Computed values

* AgCo4Ni3 in No. 156, under biaxial strain of -1.5% in the (0001) plane: HSE (remark: doubtful: the run may have ended in a false, metastable or unconverged electronic or spin state) net magnetic moment 1.30 μB per atom
* HfVAl2N2 in Amm2: MACE-MPA-0 (machine-learned potential) (remark: without LO-TO splitting) highest zone-center phonon frequency 520 cm⁻¹